Calculated properties

Formula; Case; Theory; Remark; Result
a-InGaZnO (In:Ga:Zn = 1:3:2); "Zn atom (neighbours O at 1.94, 1.95, 1.95 and 2.06 Å; nearest metal Ga at 3.10 Å; 2.58 Å from the defect) at interstitial H (charge +1; as a hydroxyl; nearest metals Zn at 2.5 Å, In at 2.5 Å, Ga at 2.5 Å, Zn at 2.6 Å and In at 2.7 Å)"; LAK on r2SCAN geometries; "such values missed their lab check; a learned potential made the glass"; "⁶⁷Zn NMR quadrupolar coupling parameter C_Q 18.9 MHz; asymmetry η_Q of the quadrupole coupling tensor 0.35"
amorphous ternary oxide containing indium and zinc in a mole ratio of 1 to 5; "Zn atom (bonded to 5 O; 3.96 Å from the defect) at interstitial H (charge +1; as a hydroxyl; nearest metals Zn at 2.5 Å, Zn at 2.5 Å, Zn at 2.5 Å, Zn at 2.6 Å and Zn at 2.7 Å)"; DFT-r2SCAN; "such values missed their lab check; a learned potential made the glass"; "⁶⁷Zn NMR quadrupolar coupling parameter C_Q 17.3 MHz; asymmetry η_Q of the quadrupole coupling tensor 0.71"
a-InGaZnO (In:Ga:Zn = 5:1:6); "Zn atom (bonded to 5 O; 3.95 Å from the defect) at an O vacancy holding one H (charge +1; as H on metal; the missing O was bonded to 2 In and 2 Zn; nearest metals Zn at 2.0 Å, In at 2.2 Å, Zn at 2.2 Å, In at 2.3 Å and Ga at 3.7 Å)"; HSE06 on r2SCAN geometries; "such values missed their lab check; a learned potential made the glass"; ⁶⁷Zn NMR quadrupolar coupling parameter C_Q 22.3 MHz
a-InGaZnO (In:Ga:Zn = 2:1:1); "Zn atom (bonded to 4 O; 2.68 Å from the defect) at interstitial H (charge -1; as H on metal; nearest metals In at 1.8 Å, Ga at 2.6 Å, Zn at 2.7 Å, Zn at 2.7 Å and In at 2.7 Å)"; LAK on r2SCAN geometries; "such values missed their lab check; a learned potential made the glass; usually not the lowest form at this charge; includes a lasting rearrangement of the glass"; ⁶⁷Zn NMR quadrupolar coupling parameter C_Q 21.2 MHz